Relaxed structures from a DFT study of the reaction CH3OH* → CH3* + OH* on Mo(321) precovered with 9.0 CO per nm²

They can include metastable forms and reference structures, such as a clean host or a free molecule. Learned potentials proposed many of the starting structures, and made any amorphous part.

A slab (C10Mo66O10), relaxed in rev-vdW-DF2 with the first 30 atoms held:
86
Lattice="9.9571 0 0 -1.9914 11.1768 0 0 0 25" pbc="T T F"
Mo 0 0 6
Mo 7.966 1.863 6
Mo 5.974 3.726 6
Mo 3.983 5.588 6
Mo 1.991 7.451 6
Mo 0 9.314 6
Mo 2.987 0.532 6.841
Mo 0.996 2.395 6.841
Mo 8.961 4.258 6.841
Mo 6.97 6.121 6.841
Mo 4.978 7.983 6.841
Mo 2.987 9.846 6.841
Mo 5.974 1.065 7.683
Mo 3.983 2.927 7.683
Mo 1.991 4.79 7.683
Mo 0 6.653 7.683
Mo 7.966 8.516 7.683
Mo 5.974 10.379 7.683
Mo 8.961 1.597 8.525
Mo 6.97 3.46 8.525
Mo 4.978 5.322 8.525
Mo 2.987 7.185 8.525
Mo 0.996 9.048 8.525
Mo -0.996 10.911 8.525
Mo 3.983 0.266 9.366
Mo 1.991 2.129 9.366
Mo 0 3.992 9.366
Mo 7.966 5.854 9.366
Mo 5.974 7.717 9.366
Mo 3.983 9.58 9.366
Mo 6.958 0.796 10.175
Mo 4.987 2.65 10.192
Mo 3.008 4.505 10.205
Mo 0.999 6.375 10.2
Mo -1.002 8.253 10.179
Mo 6.957 10.125 10.193
Mo 0.006 1.321 11.019
Mo 7.993 3.191 11.034
Mo 4.03 6.901 11.049
Mo 0.001 10.644 11.037
Mo 6.022 5.043 11.089
Mo 2.036 8.771 11.081
Mo 3.005 1.807 11.934
Mo 1.017 3.694 11.922
Mo -0.943 5.588 11.918
Mo 6.995 7.449 11.866
Mo 5.029 9.304 11.9
Mo 2.989 11.17 11.883
Mo 8.002 0.543 12.708
Mo 6.037 2.287 12.726
Mo 4.039 4.128 12.699
Mo 2.075 6.026 12.709
Mo 0.075 7.951 12.672
Mo 7.995 9.78 12.716
Mo 2.983 8.519 13.54
Mo 9.046 3.018 13.58
Mo 6.953 4.724 13.56
Mo 0.969 1.036 13.664
Mo 4.954 6.659 13.658
Mo 0.915 10.334 13.686
Mo 3.847 10.899 14.248
C 9.155 0.052 14.44
Mo 2.042 3.674 14.396
C 3.479 5.39 14.439
Mo 7.866 7.233 14.36
C 1.387 7.294 14.374
C -0.762 9.156 14.424
Mo -0.085 5.692 14.538
Mo 5.826 9.429 14.527
Mo 3.867 1.798 14.596
C 5.658 3.344 14.562
C 1.882 10.802 15.317
C 1.665 1.64 15.372
C 9.188 3.776 15.4
C 4.86 7.625 15.378
O 3.01 5.052 15.585
O 1.063 7.022 15.601
O -1.139 8.747 15.57
O 6.848 10.83 15.632
O 5.143 3.108 15.684
C 7.114 6.116 15.902
O 4.695 0.218 16.094
O 2.312 2.23 16.261
O -0.481 4.447 16.382
O 4.975 8.302 16.379
O 6.763 5.581 16.87
